Calculated properties

* YScSe₂ (P4/mmm, #123), Yᵢ[0], calculated in a cell of 32 atoms: DFT (PBEsol) (remark: doubtful: a label or description may not fit the structure that was computed) density of states within about 0.4 eV of the Fermi level 0.510 states/eV per atom
* SrOs₂O₆(101̄1) surface (P3̄1m, #162), thickness t = 13.6 Å: r2SCAN meta-GGA theoretical band gap 0.00 eV
* Co₂Si₃Ge (Pn3̄m, #224): SOGGA11 density of states within about 0.4 eV of the Fermi level 0.435 states/eV per atom, energy of mixing from CoSi2 and CoGe2 in the Fm-3m structure 34.16 meV/atom
* Bi₂STeI₂ (Pm, #6), sheet, 2-layer: HSE06+D3 mean distance to the nearest neighbour 2.923 Å, height between the outermost atoms 10.94 Å, mean spacing of the layers 7.081 Å